DFT results

| Formula | Space group | Case | Theory | Result |
|---|---|---|---|---|
| orthorhombic GaAlSb2(100) slab | Pmn21 | d_slab = 4.3 Å | HSE06 | average nearest-neighbor distance 2.609 Å; vertical distance between the film's topmost and bottommost nuclei 2.715 Å; smallest interatomic separation 2.604 Å |
| tetragonal SrNiGe3(100) slab | I4mm | d_slab = 6.5 Å | HSE06 | calculated VBM–CBM gap 0.00 eV |